Calculated properties

Compound; System; Method; Remark; Result
HfCpNCl2 adsorbed on Hf/N-terminated HfN(100); -; rev-vdW-DF2; the program warned about an electronic state; "nearest surface N distance from adsorbate Hf 2.28 Å; shortest Hf-Hf bond length at the adsorbate/surface interface 3.05 Å; nearest surface Hf distance from adsorbate C 2.80 Å; nearest surface Hf distance from adsorbate Cl 2.52 Å; nearest surface Hf distance from adsorbate N 1.94 Å; d_max(Hf-C) within the adsorbate 2.65 Å"
HfCl4 adsorbed on TiN(111) with a full monolayer of NH at the next N lattice sites; not dissociated, surface concentration 1.08E14 cm-2; rev-vdW-DF2; an idealized termination; minimum Hf-N distance between adsorbate Hf and surface N 2.29 Å